Experimentally, MgF2 (P42/mnm) has an optical gap of 11.8 eV (single crystal, approximate one-photon absorption edge). Calculations on rutile magnesium fluoride (structure from r2SCAN relaxation) with CAM-B3LYP yield a theoretical least direct gap of 12.76 eV. Calculations on hexagonal tantalum disilicide with r2SCAN0 yield a net moment of 0.00 μB per atom.